{"compound": "ordered ZrTe₀.₂₅Se₁.₇₅", "space_group": "P3m1", "method": "r²SCAN+D3(BJ)", "D_calc [g/cm3]": 5.484, "mean NN distance [angstrom]": 2.699, "a-axis lattice constant [angstrom]": 7.620, "unit cell dimension c [angstrom]": 6.294, "average bond length from Te to its 3 closest atoms [angstrom]": 2.894, "average bond length from Se to its 3 closest atoms [angstrom]": 2.691}